Computed values

crystal & theory & shortest bond from adsorbate Mo to surface Si [Å] & shortest bond from adsorbate Mo to surface Mo [Å] & Mo-F bond length within the adsorbate [Å] \\
\hline
MoF adsorbed on the Si-terminated (10-11) surface of hexagonal MoSi2 & rev-vdW-DF2 & 2.33 & 2.66 & 1.88 \\